Simulation summary

Crystal & Space group & Case & Theory & Calculated band gap [eV] \\
\hline
monoclinic Cd1 Ge1 Mg4 S4 Te2 & Cm & - & HSE06 & 0.9 \\
Li2CaBr4 & C2/m & (010) surface, 8.5 Å film & PBEsol & 4.3 \\